{"formula": "tetragonal Fe13Co3", "sg": "P4/mmm, No. 123", "xc": "r²SCAN", "shear modulus [GPa]": 89, "Young's modulus [GPa]": 232}
{"formula": "rhombohedral Sb4SeS2", "sg": "R-3m, No. 166", "xc": "r2SCAN+D4", "shear modulus [GPa]": 19, "Young's modulus [GPa]": 48}
{"formula": "CuSe2", "sg": "Pa-3", "xc": "r²SCAN", "shear modulus [GPa]": 29, "Young's modulus [GPa]": 77}
{"formula": "orthorhombic Er4Ni3Ga", "sg": "Pmm2, No. 25", "xc": "r²SCAN", "shear modulus [GPa]": 29, "Young's modulus [GPa]": 77}